First-principles data

crystal; space group; system; theory; remark; result
SnMoS2Te2; P3m1; -; r²SCAN+rVV10; -; density of states within about 0.2 eV of the Fermi level 0.543 states/eV per atom
Ta2IrAl; Pmmm, no. 47; -; r2SCAN; -; "density of states within about 0.2 eV of the Fermi level 0.578 states/eV per atom; mean Fermi velocity 4.412 10⁵ m/s"
Bi2TiAlO6; Fm-3m, no. 225; under 6 GPa pressure; revTPSS; doubtful; density of states within about 0.2 eV of the Fermi level 0.323 states/eV per atom
PtIrGeSi; Pmn21; -; PBEsol; -; density of states within about 0.2 eV of the Fermi level 0.152 states/eV per atom